{"compound": "ZrWRe₂N₆ (zirconium tungsten rhenium nitride)", "space_group": "Cmcm, orthorhombic", "system": "temperature: 300", "method": "r2SCAN meta-GGA", "largest eigenvalue of κ_lat (r2SCAN, phonon BTE, T = 300 K) [W m-1 K-1]": 42.76, "Tr(κ_L)/3 of the isotopically pure material at room temperature (BTE, r2SCAN functional) [W m-1 K-1]": 32.92, "proportion of heat-carrying phonon scattering due to four-phonon interactions in an r2SCAN BTE calculation at room temperature [%]": 4.7, "cutoff MFP giving half of the total lattice thermal conductivity at room temperature by the BTE with the r2SCAN meta-GGA [nm]": 88.5, "lattice thermal conductivity along the a axis at room temperature from the Boltzmann transport equation with r2SCAN [W m-1 K-1]": 42.76, "lattice thermal conductivity along the b axis at room temperature (BTE, r2SCAN) [W m-1 K-1]": 39.39}
{"compound": "Ta₅VC₃ (tantalum vanadium carbide)", "space_group": "P31m, trigonal", "method": "r2SCAN meta-GGA", "calculated band gap [eV]": 0.0}
{"compound": "intermetallic LaNiGa₂", "space_group": "I4₁/amd, tetragonal", "method": "r2SCAN meta-GGA", "density [g/cm^3]": 7.08, "decomposition energy ΔE_d (compound minus competing phases) [meV per atom]": -6, "cohesive energy (E_coh) [eV atom⁻¹]": 4.24, "Fermi-level density of states [per eV per atom]": 0.66}
{"compound": "DyCu₂Ge₂ (dysprosium copper germanide)", "space_group": "I4/mmm, tetragonal", "method": "r2SCAN meta-GGA", "remark": "4f moments left out", "total magnetic moment per atom [μB/atom]": 0.0}
{"compound": "PbNb2O6", "space_group": "Pbcn", "method": "HSE06 hybrid DFT", "calculated smallest direct gap [eV]": 4.29, "bandgap calculated with spin–orbit coupling (SOC) [eV]": 4.16}
{"compound": "intermetallic Ni₂ZnIn", "space_group": "Fm-3m, cubic", "system": "spin-orbit: if heavy", "method": "linear response in r2SCAN", "λ_ep (r2SCAN, with any SOC correction)": 0.38}
{"compound": "LiCo₄GaO₈ (lithium cobalt gallium oxide)", "space_group": "P6₃mc, hexagonal", "method": "r2SCAN+U", "lattice thermal conductivity along the a axis at room temperature from the Boltzmann transport equation with r2SCAN+U [W m-1 K-1]": 48.31, "r2SCAN+U phonon thermal conductivity in the b direction at room temperature from the Boltzmann transport equation [W m-1 K-1]": 48.31, "κ_ph ∥ c (300 K, BTE, r2SCAN with Hubbard U) [W m-1 K-1]": 40.86, "phonon thermal conductivity κ_ph in the direction where it is highest, from the Boltzmann equation with r2SCAN+U at room temperature [W m-1 K-1]": 48.31, "thermal-conductivity-weighted median phonon mean free path Λ_50 at room temperature (Boltzmann transport, r2SCAN with Hubbard U) [nm]": 157.2, "directionally averaged isotopically pure lattice thermal conductivity κ_lat at room temperature from the Boltzmann transport equation with r²SCAN+U [W m-1 K-1]": 46.46}
{"compound": "PtSn₂Se₆ (platinum tin selenide)", "space_group": "R-3, rhombohedral", "method": "HSE06+D3", "volume [Å³ per atom]": 23}